First-principles data

compound  space group  system  theory  result
AlAu2U (100) surface  Pnma, #62  outermost layer 2 Au, subsurface Al  r2SCAN meta-GGA  work function φ 4.3 eV
BaLa3Se4  P63/mmc, #194  barium vacancy migration, path: the easiest  r²SCAN+rVV10 on a learned potential's paths  diffusion barrier 1.14 eV